DFT results

| Formula | Space group | System | Method | Result |
|---|---|---|---|---|
| Zr₃NiCu₂Al₃ | P31m | neutral Cu on the Zr site (Cu_{Zr}), 27-atom cell | HSE06 hybrid DFT | electronic density of states near the Fermi level (within about 0.4 eV) 0.425 states/eV per atom |
| MgZrN₂ | Pnma | Li on the Mg site (Li_{Mg}), 1 in 8 | r2SCAN meta-GGA | lattice parameter a 6.437 angstrom; b-axis lattice constant 4.434 angstrom; lattice parameter c 7.443 angstrom; average bond length at the dopant site (5 nearest neighbors) 2.264 angstrom; volume change per atom -0.018 % |